PET-OMAD-S (machine-learned potential) run on Ga3As2Sb (010) [No. 44], 6.2 Å film finished: surface energy σ = 0.65 J m⁻²
RPBE run on TiGeSi [Fdd2], (010) surface, 6.5 Å film (remark: doubtful: it includes the strain energy of another functional's geometry) finished: surface energy σ = 1.51 J m⁻²
GGA-PBE run on TiO2 (anatase), (110) face, 6.7 Å film finished: surface energy σ = 1.19 J m⁻²; vs expt.: TiO2 (anatase, I41/amd): mean surface energy 0.74 J/m² (anhydrous surface)
GGA-PBEsol run on LaSbTe (100) [No. 129], 4.4 Å film (remark: doubtful: it includes the strain energy of another functional's geometry) finished: surface energy σ = 0.66 J m⁻²
PET-MAD-S 1.6 (machine-learned potential) run on ordered Rb0.5Na0.5F (110) [No. 123], 10.6 Å film finished: surface energy σ = 0.01 J m⁻²
r²SCAN run on ordered Zr0.5Hf0.5C (10-10) [No. 166], 5.7 Å film finished: surface energy σ = 3.96 J m⁻²
GGA-PBE run on CuPt-ordered Ga2PAs [R3m], (11-20) surface, 8.0 Å film finished: surface energy σ = 0.62 J m⁻²
GGA-PBEsol run on Mn [Fm-3m], (001) surface, 13.8 Å film (remark: doubtful) finished: surface energy σ = 3.84 J m⁻²